{"formula": "α-cristobalite SiO2(101) with 4.9 single silanols per nm²", "case": "reaction O-SiHCl2* + H2O2 → O-SiCl2(OH)* + H2O (oxidant's insertion; following O-H* + SiHCl3 → O-SiHCl2* + HCl; the grafted Si is bonded to one O of the surface), 1.63 nm² cell", "xc": "HSE06-D3(BJ)//r²SCAN+rVV10 with a CCSD(T) cluster correction", "remark": "not checked against measurements; a lower path may exist", "overall kinetic barrier (largest E_later − E_earlier over all pairs of states, counting desorption) [eV]": 1.23}
{"formula": "hydroxylated monoclinic ZrO2(-111), with 4.5 bridging OH per nm²", "case": "reaction (O)2Zr(NEtMe)2* + H2O → (O)2Zr(NEtMe)(OH)* + HNEtMe (co-reactant's ligand exchange; following O-H* + Zr(NEtMe)4 → O-Zr(NEtMe)3* + HNEtMe and then O-H* + O-Zr(NEtMe)3* → (O)2Zr(NEtMe)2* + HNEtMe; the grafted Zr is bonded to four O of the surface), 1.33 nm² cell", "xc": "rev-vdW-DF2//r²SCAN+rVV10", "remark": "r2SCAN+rVV10 missed its lab check on barriers; the path ends above the lowest product, and the step's own rise may be far lower; the reference surface relaxed to a lower form", "overall kinetic barrier for reaction and desorption (largest cumulative climb between any state and a later one) [eV]": 2.04}
{"formula": "inward fluorine diffusion at PtSi(011) (Si-terminated)", "case": "in the b < a < c setting, the least strongly adsorbed atom of 5.1 F atoms/nm² (4 atoms/cell), the others still on the surface, from the most stable adsorbed site to the most stable site in the top 2.37 Å", "xc": "BEEF-vdW on rescaled rev-vdW-DF2 geometries", "remark": "not checked against measurements; the saddle leads to a state with a displaced host atom", "overall energy barrier without zero-point correction [eV]": 4.47}
{"formula": "defective α-AlF3(01-12) surface with one AlF3 added as an ad-unit", "case": "ligand transfer F* + Zn(CH3)2 → CH3* + ZnF(CH3), which hands CH3 to the added Al atom (originally bonded to 5 F), periodic surface cell, 1.92 nm² in area", "xc": "ωB97M-V//r²SCAN+rVV10", "remark": "r2SCAN+rVV10 missed its lab check on barriers; a more strongly bound state lies off this path", "overall barrier height with desorption, max(E_j − E_i) for state j after state i [eV]": 1.62}